Simulation summary

Within DFT (r2SCAN), MnFe2Si3 (space group Cmmm) is found to have a net moment of 0.84 μB per atom.
CsPbI3 (space group Cmcm) was studied in B1WC, where its calculated band gap equals 3.19 eV.
Within PET-OMat-S (machine-learned potential), Li3NiH6 (space group C2/m) is found to have an energy of formation of -0.25 eV per atom.
Within mBEEF, SrSnS2 (space group Amm2) is found to have a volume of 25.6 Å³ per atom.